Crystal	Case	Method	Remark	Vertical level above valence band of orthorhombic Hf0.5Zr0.5O2 (charge +1 to 0) [eV]	E(q = 0, geometry of q = +1) − E(q = 0, relaxed geometry) [eV]	Vertical level above valence band of orthorhombic Hf0.5Zr0.5O2 (charge 0 to +1) [eV]	E(q = +1, geometry of q = 0) − E(q = +1, relaxed geometry) [eV]	Mass-weighted displacement ΔQ between charge states +1 and 0 [amu^½ Å]
O vacancy close to the o-Hf0.5Zr0.5O2(100)/a-SiO2 heterointerface	distance from interface 1 into o-Hf0.5Zr0.5O2: 3.0 Å, site bonded to 2 hafnium and 2 zirconium atoms	HSE06 hybrid DFT	one site in one model; this method missed its lab check	5.19	1.06	2.98	1.16	3.6